{"compound": "KRhPbH6", "space_group": "F-43m", "method": "r²SCAN + spin-orbit coupling", "valence spin splitting [meV]": 29, "conduction spin splitting [meV]": 0.00}
{"compound": "C22H12Cl2", "space_group": "P21/c", "method": "r²SCAN + spin-orbit coupling", "valence spin splitting [meV]": 0.00, "valence spin splitting coefficient α [eV Å]": 0.00, "conduction spin splitting [meV]": 0.00, "conduction spin splitting coefficient α [eV Å]": 0.00}
{"compound": "orthorhombic Cs₂Pb₂ICl₅", "space_group": "#38", "method": "r²SCAN + spin-orbit coupling", "valence spin splitting [meV]": 9, "valence spin splitting coefficient α [eV Å]": 0.41, "conduction spin splitting [meV]": 31, "conduction spin splitting coefficient α [eV Å]": 0.69}
{"compound": "triclinic C₉H₆N₂OS₂", "space_group": "#2", "method": "r²SCAN + spin-orbit coupling", "valence spin splitting [meV]": 0.00, "valence spin splitting coefficient α [eV Å]": 0.00, "conduction spin splitting [meV]": 0.00, "conduction spin splitting coefficient α [eV Å]": 0.00}
{"compound": "monoclinic rubidium sodium silver antimonide RbNaAgSb", "space_group": "#11", "method": "r²SCAN + spin-orbit coupling", "valence spin splitting [meV]": 0.00, "valence spin splitting coefficient α [eV Å]": 0.00, "conduction spin splitting [meV]": 0.00, "conduction spin splitting coefficient α [eV Å]": 0.00}
{"compound": "YOS", "space_group": "Cmce", "method": "r²SCAN + spin-orbit coupling", "valence spin splitting [meV]": 0.00, "valence spin splitting coefficient α [eV Å]": 0.00, "conduction spin splitting [meV]": 0.00, "conduction spin splitting coefficient α [eV Å]": 0.00}
{"compound": "monoclinic LaSe₂F", "space_group": "#6", "method": "r²SCAN + spin-orbit coupling", "valence spin splitting [meV]": 0.00, "valence spin splitting coefficient α [eV Å]": 0.07, "conduction spin splitting [meV]": 0.00, "conduction spin splitting coefficient α [eV Å]": 0.05}
{"compound": "orthorhombic Sn₇GeO₁₆", "space_group": "#71", "method": "r²SCAN + spin-orbit coupling", "valence spin splitting [meV]": 0.00, "valence spin splitting coefficient α [eV Å]": 0.00, "conduction spin splitting [meV]": 0.00, "conduction spin splitting coefficient α [eV Å]": 0.00}
{"compound": "orthorhombic strontium niobium nitride Sr₂NbN₃", "space_group": "#36", "method": "r²SCAN + spin-orbit coupling", "valence spin splitting [meV]": 2, "conduction spin splitting [meV]": 0.00}
{"compound": "orthorhombic NbO₂I", "space_group": "#62", "method": "r²SCAN + spin-orbit coupling", "valence spin splitting [meV]": 0.00, "valence spin splitting coefficient α [eV Å]": 0.00, "conduction spin splitting [meV]": 0.00, "conduction spin splitting coefficient α [eV Å]": 0.00}
{"compound": "rhombohedral yttrium oxyfluoride", "space_group": "#166", "method": "r²SCAN + spin-orbit coupling", "valence spin splitting [meV]": 0.00, "valence spin splitting coefficient α [eV Å]": 0.00, "conduction spin splitting [meV]": 0.00, "conduction spin splitting coefficient α [eV Å]": 0.00}
{"compound": "trigonal LiGeSbTe₃", "space_group": "#156", "method": "r²SCAN + spin-orbit coupling", "valence spin splitting [meV]": 99, "conduction spin splitting [meV]": 0.00, "conduction spin splitting coefficient α [eV Å]": 0.09}
{"compound": "triclinic C₇H₆ClNO₂", "space_group": "#2", "method": "r²SCAN + spin-orbit coupling", "valence spin splitting [meV]": 0.00, "valence spin splitting coefficient α [eV Å]": 0.00, "conduction spin splitting [meV]": 0.00, "conduction spin splitting coefficient α [eV Å]": 0.00}
{"compound": "Cs₃HSe₂O₈ phase III", "method": "r²SCAN + spin-orbit coupling", "valence spin splitting [meV]": 0.00, "valence spin splitting coefficient α [eV Å]": 0.00, "conduction spin splitting [meV]": 0.00, "conduction spin splitting coefficient α [eV Å]": 0.00}
{"compound": "rhombohedral BaCa(SeO₄)₂", "space_group": "#148", "method": "r²SCAN + spin-orbit coupling", "valence spin splitting [meV]": 0.00, "valence spin splitting coefficient α [eV Å]": 0.00, "conduction spin splitting [meV]": 0.00, "conduction spin splitting coefficient α [eV Å]": 0.00}
{"compound": "triclinic C₈H₂₄La₂O₂₀P₄", "space_group": "#2", "method": "r²SCAN + spin-orbit coupling", "valence spin splitting [meV]": 0.00, "valence spin splitting coefficient α [eV Å]": 0.00, "conduction spin splitting [meV]": 0.00, "conduction spin splitting coefficient α [eV Å]": 0.00}
{"compound": "trigonal magnesium zinc oxide MgZn₂O₃", "space_group": "#164", "method": "r²SCAN + spin-orbit coupling", "valence spin splitting [meV]": 0.00, "valence spin splitting coefficient α [eV Å]": 0.00, "conduction spin splitting [meV]": 0.00, "conduction spin splitting coefficient α [eV Å]": 0.00}
{"compound": "C10H13NO2S", "space_group": "P-1", "method": "r²SCAN + spin-orbit coupling", "valence spin splitting [meV]": 0.00, "valence spin splitting coefficient α [eV Å]": 0.00, "conduction spin splitting [meV]": 0.00, "conduction spin splitting coefficient α [eV Å]": 0.00}
{"compound": "orthorhombic Cs₃RbOCl₂", "space_group": "#71", "method": "r²SCAN + spin-orbit coupling", "valence spin splitting [meV]": 0.00, "valence spin splitting coefficient α [eV Å]": 0.00, "conduction spin splitting [meV]": 0.00, "conduction spin splitting coefficient α [eV Å]": 0.00}
{"compound": "TlP3O9", "space_group": "Cc", "method": "r²SCAN + spin-orbit coupling", "valence spin splitting [meV]": 0.00, "conduction spin splitting [meV]": 0.00}
{"compound": "trigonal C₇H₃N₂NaO₆", "space_group": "#152", "method": "r²SCAN + spin-orbit coupling", "valence spin splitting [meV]": 0.00, "conduction spin splitting [meV]": 0.00}
{"compound": "orthorhombic potassium lithium aluminum phosphide K₂LiAlP₂", "space_group": "#72", "method": "r²SCAN + spin-orbit coupling", "valence spin splitting [meV]": 0.00, "valence spin splitting coefficient α [eV Å]": 0.00, "conduction spin splitting [meV]": 0.00, "conduction spin splitting coefficient α [eV Å]": 0.00}
{"compound": "monoclinic RbPbSbO₄", "space_group": "#11", "method": "r²SCAN + spin-orbit coupling", "valence spin splitting [meV]": 0.00, "valence spin splitting coefficient α [eV Å]": 0.00, "conduction spin splitting [meV]": 0.00, "conduction spin splitting coefficient α [eV Å]": 0.00}
{"compound": "CsRbAu2O2", "space_group": "Amm2", "method": "r²SCAN + spin-orbit coupling", "valence spin splitting [meV]": 0.00, "valence spin splitting coefficient α [eV Å]": 0.15, "conduction spin splitting [meV]": 26}